compound  space group  system  method  remark  result
Ca3S2Se  P-6m2  (11-20) surface, 4.0 Å film  DFT (PBEsol)  -  surface energy 0.69 J/m²
cubic Ge3 Mg8 Si1  Pm-3m  -  DFT-LDA  -  energy of formation -0.27 eV per atom
cubic As1 Na3 S4  I-43m  (001) face, 7.0 Å thick  DFT-LDA  -  electron affinity 4.19 eV
Ti2CN  R-3m  (11-20) surface, 4.5 Å film  DFT (PBEsol)  -  density of states within about 0.2 eV of the Fermi level 0.390 states/eV per atom
Ta2NbAl9  C2/m  -  PET-OMat-S (machine-learned potential)  without LO-TO splitting  top optical phonon 382 cm⁻¹
Na6S5O  P31m  neutral S vacancy (site 2 of 3), 36-atom cell, from the pure elements  r2SCAN meta-GGA  -  defect formation energy 0.52 eV
zinc blende SiGe  -  -  DFT (PBEsol)  -  longitudinal speed of sound in a polycrystal 6.341 km/s; transverse speed of sound in a polycrystal 3.800 km/s; elastic Debye temperature 450.5 K
PdNiGeSi  Pmn21  (100) surface, 5.1 Å film  AM05  -  work function 4.37 eV
monoclinic Hf1 O4 Zr1  P21/c  (001) face, 8.0 Å thick  HSE06@PBE  -  electron affinity 2.36 eV
Ga2TeSe  R3m  sheet, 2 layers  DFT-LDA  doubtful  electron affinity 4.64 eV
Br2 Co1 Cr1 S2  -  ultrathin sheet  HSE03  -  largest spin moment on one atom 3.059 μB
trigonal B1 Ga2 In1 P4  P3m1  Pb(In), 1/4 substitution  DFT (PBEsol)  doubtful  density of states within about 0.4 eV of the Fermi level 0.125 states/eV per atom
cubic SrF2  -  H(i)^{×}, cell size N_atoms = 24  DFT-LDA  -  net spin moment of the cell 1 μB; largest spin moment on one atom 0.233 μB
monoclinic Al2 Nb1 O8 Ta1  Cm  -  DFT (PBE)  -  energy of formation -2.66 eV per atom
Hf3 S4 Se2  -  Br(S) (site 1 of 2) in a sheet, 25% Br substitution  DFT (PBEsol)  -  lattice constant a 3.618 Å; lattice constant b 18.85 Å; height between the outermost atoms 3.214 Å; mean distance from the doped site to its 3 nearest neighbours 2.781 Å; change in area per atom -0.530 %
Ti  Fm-3m  (001) surface, 8.2 Å film  DFT-LDA  -  density of states within about 0.2 eV of the Fermi level 2.084 states/eV per atom
tetragonal Ga4 Li1 Ru1  P4/mmm  -  DFT-LDA  -  density of states within about 0.4 eV of the Fermi level 0.365 states/eV per atom
tetragonal Al2 Rh1 Ru1  P4/mmm  (110) face, 6.3 Å thick  DFT (PBEsol)  -  surface energy 2.46 J/m²
monoclinic Ge3 Pt4 Si1  Pm  V(Pt)^{×} (site 3 of 4), 32-atom simulation cell, with respect to the elemental phases  DFT (PBEsol)  -  defect formation energy 1.53 eV
monoclinic Ag1 Al1  Pm  +1.5% biaxial strain in the (001) plane  DFT-LDA  doubtful: the k-mesh, or the interpolation on it, may be too coarse  density of states within about 0.4 eV of the Fermi level 0.323 states/eV per atom
Al2 Se1 Te1  -  ultrathin sheet  DFT-LDA  doubtful  ionization potential 5.37 eV
orthorhombic F3 P1 Y2  Cmmm  V(P)^{×}, cell size N_atoms = 24  DFT (PBEsol)  doubtful: the moment doesn't fit the electron count, so bands are partly filled on this k-mesh  computed widest gap near the Fermi level 0.271 eV; computed gap between filled and empty levels 0.000 eV
Ba3Al2Si2  Immm  (100) surface, 8.5 Å film  DFT (PBE)  -  computed band gap 0.00 eV
Pb3SSe2  I4/mmm  As substituting for Se, 1 in 10  r2SCAN meta-GGA  -  lattice constant a 4.312 Å; lattice constant c 18.27 Å; mean distance from the doped site to its 6 nearest neighbours 2.978 Å; change in volume per atom -0.926 %